Calculated properties

HfCuGeSi (space group P4/nmm), neutral native hafnium interstitial, pure-element reservoirs, 32-atom supercell by PBEsol → formation energy 3.32 eV
MgIrCuAl (space group F-43m), neutral Ir-on-Cu antisite, 32-atom cell, from the pure elements by r²SCAN (remark: doubtful) → formation energy -1.17 eV
Rb2AsOF5 (space group I4mm), neutral Rb vacancy, 36-atom cell, from the pure elements by r²SCAN → formation energy 5.82 eV
RuIrCo (space group I4mm), neutral Co vacancy, 27-atom cell, from the pure elements by PET-OMat-S (machine-learned potential) → formation energy 1.98 eV
Sc-Fe-Ga compound ScFe5Ga7 (space group Cm), neutral vacancy on the iron sublattice (next to 4 Fe and 6 Ga), pure-element reservoirs, 26-atom supercell by HSE06 (remark: doubtful: it includes the strain energy of another functional's geometry) → formation energy 1.60 eV
Al6BP7 (space group R3m), neutral vacancy on the aluminum sublattice (site 2 of 6), pure-element reservoirs, 42-atom supercell by HSE06 (remark: doubtful: it includes the strain energy of another functional's geometry) → formation energy 6.00 eV
Pt2S2SeTe (space group P2/m), neutral vacancy on the tellurium sublattice, pure-element reservoirs, 24-atom supercell by r2SCAN+rVV10 → formation energy 1.33 eV
In3Al2P3Sb2 (space group Cm), neutral P-on-Al antisite (next to 4 Sb), 30-atom cell, from the pure elements by HSE06 (remark: doubtful: it includes the strain energy of another functional's geometry) → formation energy 2.33 eV
Ta-Pt-Ga compound TaPt6Ga (space group P4/mmm), neutral vacancy on the tantalum sublattice, pure-element reservoirs, 32-atom supercell by PBEsol → formation energy 3.19 eV
CoNi3Cu2Al6 (space group Amm2), neutral Cu-on-Ni antisite (site 1 of 3), 24-atom cell, from the pure elements by LDA (remark: doubtful: it includes the strain energy of another functional's geometry) → formation energy 0.75 eV
Au-Ag-Zn compound Au2AgZn (space group P4/mmm), neutral gold on the zinc site, pure-element reservoirs, 32-atom supercell by PBEsol → formation energy 0.65 eV
Nb2W2S5Te3 (space group P3m1), neutral S-on-Te antisite (site 2 of 3), 36-atom cell, from the pure elements by r2SCAN+D3(BJ)-ATM → formation energy -1.53 eV
Ba2Ca2PBiO (space group I4mm), neutral P vacancy, 35-atom cell, from the pure elements by HSE06 (remark: doubtful: it includes the strain energy of another functional's geometry) → formation energy 3.87 eV
Ca8Sb5Te (space group I-4), neutral vacancy on the antimony sublattice (site 2 of 2), pure-element reservoirs, 28-atom supercell by TM (remark: doubtful: it includes the strain energy of another functional's geometry) → formation energy 1.77 eV
Pd-Ag-Cu compound Pd12Ag3Cu (space group P4/mmm), neutral vacancy on the silver sublattice (site 1 of 2), pure-element reservoirs, 32-atom supercell by r2SCAN+D3(BJ)-ATM → formation energy 1.62 eV
Ta-Zn compound Ta8Zn (space group I4/mmm), neutral oxygen interstitial, 27-atom supercell, Zn-rich conditions by HSE06 (remark: doubtful: it includes the strain energy of another functional's geometry) → formation energy -3.71 eV
PbCdSe2 (space group R3m), neutral Pb vacancy, 28-atom cell, from the pure elements by LDA (remark: doubtful: it includes the strain energy of another functional's geometry) → formation energy 2.54 eV
MgNi (space group P63/mmc), neutral C interstitial, 36-atom cell, Ni-rich by PBEsol → formation energy 0.86 eV
MoAl2 (space group Cmcm), neutral O interstitial, 36-atom cell, Al-rich by r²SCAN → formation energy -0.94 eV
double perovskite Cs2NaSbCl6 (space group Fm-3m), neutral Li interstitial, 30-atom cell, from the pure elements by PBEsol → formation energy -0.45 eV
Ca-Y-Au-Ga compound CaYAu2Ga4 (space group Amm2), neutral gold on the calcium site, pure-element reservoirs, 32-atom supercell by HSE06 (remark: doubtful: it includes the strain energy of another functional's geometry) → formation energy 2.33 eV
yttrium oxide (YO) (space group R-3m), neutral vacancy on the yttrium sublattice (14-fold site), 28-atom supercell, Y-rich conditions by HSE06 (remark: doubtful: it includes the strain energy of another functional's geometry) → formation energy 2.69 eV
aluminum selenide (Al2Se3) (space group I41md), neutral vacancy on the selenium sublattice (2-fold site), 30-atom supercell, Al-rich conditions by r²SCAN → formation energy 1.85 eV
Ru-Ga-Al compound RuGa2Al6 (space group P31m), neutral ruthenium on the aluminum site (13-fold site), pure-element reservoirs, 27-atom supercell by PET-MAD-S 1.6 (machine-learned potential) → formation energy -1.06 eV
strontium phosphide (Sr3P2) (space group P-3m1), neutral xenon interstitial, 30-atom supercell, P-rich conditions by PBEsol → formation energy 2.17 eV
Pd-Au-Al compound Pd4AuAl (space group C2/m), neutral vacancy on the gold sublattice, pure-element reservoirs, 36-atom supercell by r2SCAN-L (remark: doubtful: it includes the strain energy of another functional's geometry) → formation energy 1.19 eV
palladium fluoride (Pd2F5) (space group P-1), neutral vacancy on the palladium sublattice (site 2 of 2), 28-atom supercell, F-rich conditions by mBEEF (remark: doubtful: it includes the strain energy of another functional's geometry) → formation energy -3.84 eV
yttrium iridium gold silicide (Y2Ir3AuSi4) (space group C222), neutral vacancy on the silicon sublattice (site 2 of 3), pure-element reservoirs, 40-atom supercell by MACE-MPA-0 (machine-learned potential) → formation energy 2.05 eV
Ta-Ir-Co-Al compound TaIrCoAl (space group R3m), neutral cobalt on the iridium site, pure-element reservoirs, 32-atom supercell by SevenNet-l3i5 (machine-learned potential) → formation energy 0.18 eV
Ga4Al2As3Sb3 (space group P3m1), neutral gallium on the arsenic site (site 3 of 3), pure-element reservoirs, 36-atom supercell by MS0 (remark: doubtful: it includes the strain energy of another functional's geometry) → formation energy 2.61 eV
Mn-Ag-Zn compound MnAgZn (space group P4/nmm), neutral manganese on the zinc site, pure-element reservoirs, 24-atom supercell by PET-OMat-S (machine-learned potential) → formation energy 0.58 eV
Fe-Pt-Ni compound Fe4PtNi3 (space group Pmma), neutral vacancy on the nickel sublattice (site 2 of 3), pure-element reservoirs, 32-atom supercell by r²SCAN → formation energy 1.99 eV